First-principles data

At the HSE06 (relaxed in HSE06) level, an O₂ molecule at an interstitial site in amorphous InGaZnO with an In:Ga:Zn ratio of 2:1:3 (at the edge of a void, where it stays an S = 1 O₂ molecule at net charge 0, one O with no metal neighbor and the other attached to Zn at 2.39 Å) (remark: a learned potential made the glass; not checked against measurements, and a related check on crystals missed; one site in one model; includes a lasting rearrangement of the glass) shows an E_c − ε(0/2-) of 0.76 eV.

According to DFT-r2SCAN, a Ga atom (bonded to 6 O; 3.63 Å from the defect) at an O vacancy holding one H (charge -1; as H on metal; the missing O was bonded to 1 In and 2 Ga; nearest metals Ga at 1.8 Å, In at 2.1 Å, Ga at 2.4 Å, In at 3.0 Å and Ga at 3.6 Å) in amorphous In-Ga-O with In:Ga = 1:2 (remark: not checked against measurements; a learned potential made the glass; it may ionize in a larger cell; metals trap two of the electrons, and in HSE06 such forms are almost never as stable as charge +1; without the cell's charged background, about 0.2 eV higher per unit of positive charge; with the core hole its sign may differ) has an initial-state chemical shift of the Ga 1s binding energy from its mean in the defect-free film of 0.03 eV and an initial-state chemical shift of the Ga 1s XPS binding energy from the same atom's defect-free value of -0.03 eV.

According to rev-vdW-DF2//r2SCAN+rVV10, the removal of one surface atom as GeO(g) on Ge(111):H (1 ML H on the top Ge atoms) after adsorption of 0.8 O per nm² (in-plane supercell area: 1.25 nm2) (remark: not checked against measurements; an upper bound) has a lowest-energy removal cost among the sites examined, any ligands taken off the surface of 3.31 eV.

At the HSE06 on r2SCAN geometries level, In on Ga's site at the P core of the Lomer edge dislocation in GaP (F-43m) (Burgers vector 1/2⟨110⟩, line along ⟨110⟩, glide plane (001), core structure: 5/7 ring, one defect per 15.4 Å of line) (remark: the same calculation in r2SCAN missed its lab check in Si; the crystal between the cell's cores is strongly sheared) shows a binding energy to the dislocation (positive = attractive) at a Fermi level 0.37 eV above the VBM of 0.63 eV and a binding energy to the dislocation (positive = attractive) at a Fermi level 1.59 eV above the VBM of 0.63 eV.

According to DFT-r2SCAN, an O atom (bonded to 2 In and 1 Ga; 2.95 Å from the defect) at an O vacancy (charge +2; the missing O was bonded to 3 In and 1 Ga; nearest metals In at 2.1 Å, Ga at 2.2 Å, In at 2.3 Å, In at 2.6 Å and Ga at 3.4 Å) in amorphous In-Ga-O with In:Ga = 1:1 (remark: not checked against measurements; a learned potential made the glass; without the cell's charged background, about 0.2 eV higher per unit of positive charge; with the core hole its sign may differ) has an initial-state chemical shift of the O 1s binding energy from its mean in the defect-free film of 0.26 eV and an initial-state chemical shift of the O 1s XPS binding energy from the same atom's defect-free value of 0.43 eV.

According to DFT-HSE06, O on C's site next to a vacancy of C in C (Fd-3m) (in its lowest form at each charge) (remark: the spin is unsure) has an acceptor ionization energy (0/-) of 3.01 eV, a pressure derivative of the (0/-1) level position above the valence-band maximum of 11 meV/GPa and a pressure coefficient of the depth of the (0/-1) charge transition level below the conduction band edge of -6 meV/GPa.

According to DFT-r2SCAN, an In atom (bonded to 5 O; 3.52 Å from the defect) at an O vacancy holding two H (charge +2; as one H on metal and a hydroxyl; the missing O was bonded to 3 In; nearest metals In at 2.0 Å, In at 2.3 Å, In at 2.7 Å, Zn at 2.8 Å and In at 3.5 Å) in amorphous In-Zn oxide (In:Zn = 5:1) (remark: such values missed their lab check, which had only other elements; a learned potential made the glass) has a ¹¹⁵In C_Q of 220 MHz and an asymmetry η_Q of the quadrupole coupling tensor of 0.38.

According to r2SCAN+rVV10, a ferroelectric o-phase (Pca21) Hf₀.₅Zr₀.₅O₂ (001) layer between two grounded N-terminated TiN (111) contacts (8 cation planes thick, ordered alloy, rock-salt TiN strained to fit the film, abrupt single-domain model, polarization counted from cubic fluorite, with 1/2 O added for each outermost cation at its top interface, polarized away from the top interface, planes counted from the interface that the polarization points away from) (remark: not checked against measurements; an electrode reconstructed) has a DOS(E_F) of cation plane 1 of 0.00012 per eV per cation, a DOS(E_F) of cation plane 2 of 6.8e-06 per eV per cation, a DOS(E_F) of cation plane 3 of 5.7e-07 per eV per cation, a DOS(E_F) of cation plane 4 of 7.2e-07 per eV per cation, a DOS(E_F) of cation plane 5 of 5.8e-06 per eV per cation and a DOS(E_F) of cation plane 6 of 5.1e-05 per eV per cation.

At the rev-vdW-DF2 on r2SCAN+rVV10 geometries level, the reaction Si-O + H2 → Si-H + H-O of one molecule with one Si-O bond in vitreous Zn₂SiO₄ (attack on Si in one SiO4 unit, breaking a representative 1.68 Å bond to O with 1 Si and 3 Zn neighbors at 87°, 108° and 108° to that bond) (remark: barely checked against measurements; a learned potential made the glass; other bonds change too; probably about 0.2 eV too low, to judge by coupled cluster on molecules; the search is unsure in glasses with a metal; reducing the cations instead may be far more favourable; the highest of 2 saddles) shows a relative TS energy ΔE_TS (w.r.t. the gas-phase reactant and guest-free glass) of 2.32 eV and an activation energy relative to the molecule's lowest-energy state next to the bond of 2.15 eV.

At the DFT-HSE06 level, a selenium–zinc divacancy (VSe–VZn) in zinc selenide (charge-state-specific ground-state geometry) (remark: not checked against measurements) shows a (0/-2) charge transition level above the VBM at -1.5% hydrostatic volume change of 2.049 eV, an E_v-referenced 0/-2 charge-state transition energy at -2% biaxial strain in the (001) plane, most favourable orientation of 1.976 eV, a thermodynamic transition level (0/-2) relative to the valence band maximum, uniaxial stress along [110] giving -1% strain, energetically preferred orientation of 2.085 eV and a thermodynamic transition level (0/-2) relative to the valence band maximum, uniaxial stress along [110] giving +1% strain, energetically preferred orientation of 2.174 eV.

At the LAK on r2SCAN geometries level, a Ga atom (bonded to 4 O; 3.49 Å from the defect) at an O vacancy (charge +2; the missing O was bonded to 1 In and 2 Ga; nearest metals Ga at 1.9 Å, Ga at 2.1 Å, In at 2.1 Å, In at 3.3 Å and Ga at 3.5 Å) in amorphous In-Ga-Zn oxide (In:Ga:Zn = 3:2:1) (remark: such values missed their lab check; a learned potential made the glass; includes a lasting rearrangement of the glass) shows a ⁷¹Ga quadrupole coupling C_Q (eQV_zz/h) of -29.6 MHz.

At the DFT-PBEsol level, the band of the O-H stretch of hydrogen-bonded OH bonded to Si (the 3rd highest in wavenumber of 3 such; one mode per cell) at the reacting site after the step O-H* + SiMe3(NEt2) → O-SiMe2(NEt2)* + CH4 on a-SiO₂ (4.1 OH/nm²) (slab model with a cell area of 1.5 nm²) (remark: one small patch, and a learned potential made the glass; the product may have lower forms) shows a mean internuclear distance r of the bonds taking part in the stretch of 1.069 Å.